Computed values

V2TiSi2C5 (P3m1), with the lattice vectors of W2TiSi2C5
functional: r²SCAN
mean density of states in a window of roughly ±0.2 eV centred on EF: 0.317 states/eV per atom
spin polarisation of the electronic states near the Fermi level: 41.48 %
maximum atom-resolved spin moment: 0.710 μB